DFT results

- clean Rh(111), surface Rh atom (bonded to 9 Rh, and to O of the adsorbate; 0.1 Å above the adsorbate-free surface's top heavy atom) beside intact adsorbed tBuOH, θ = 1.01 nm⁻²: r2SCAN+rVV10 length of the shortest rhodium–rhodium bond 2.69 Å, longest Rh-Rh bond distance 2.71 Å, surface–adsorbate Rh–O bond length 2.21 Å